{"compound": "YNi2Ga2", "space_group": "I4/mmm", "method": "r2SCAN", "average partial charge on yttrium by Bader partitioning [e]": 1.74, "average partial charge on nickel by Bader partitioning [e]": -0.52, "average partial charge on gallium by Bader partitioning [e]": -0.35}
{"compound": "La3GaAl3", "space_group": "C2/m", "method": "r2SCAN", "average partial charge on lanthanum by Bader partitioning [e]": 1.17, "average partial charge on gallium by Bader partitioning [e]": -1.43, "average partial charge on aluminum by Bader partitioning [e]": -0.69}
{"compound": "Nb5ZnB2", "space_group": "I4/mcm", "method": "r2SCAN", "average partial charge on niobium by Bader partitioning [e]": 0.80, "average partial charge on zinc by Bader partitioning [e]": -1.21, "average partial charge on boron by Bader partitioning [e]": -1.39}
{"compound": "ScZn3", "space_group": "P6_3/mmc", "method": "r2SCAN", "average partial charge on scandium by Bader partitioning [e]": 1.48, "average partial charge on zinc by Bader partitioning [e]": -0.49}